Computed values

- BaAg2Br8 (I422, #97), +2% strain along [110], no Poisson relaxation: PET-MAD-S 1.6 (machine-learned potential) (remark: doubtful: it relaxed to a cell whose proportions differ from the given one's by over 8%) lowest zone-center optical phonon frequency (negative if imaginary) 20.23 1/cm